Simulation summary

## LiNbO3-type LiO3Ta, selenium on the oxygen site (Se_{O})
DFT-r2SCAN results
nearest-neighbor Se-O distance (charge state +4): 1.81 angstrom
selenium displacement from the lattice site in the +4 charge state: 1.61 angstrom
nearest-neighbor Se-O distance (charge state +2): 1.87 angstrom
selenium displacement from the lattice site in the +2 charge state: 0.73 angstrom
nearest-neighbor Se-Li distance (charge state 0): 2.26 angstrom
selenium displacement from the lattice site in the 0 charge state: 0.45 angstrom